Calculated properties

| crystal | system | theory | remark | ¹⁷O QCC (C_Q) [MHz] |
|---|---|---|---|---|
| a-Ga-Zn-O (cation ratio Ga:Zn = 5:1) | O atom (bonded to 3 Ga at 1.83 to 1.92 Å) (the highest in coupling of 3 such), defect-free, quenched sample 6 | HSE06 on r²SCAN geometries | such values missed their lab check; a learned potential made the glass | 6.30 |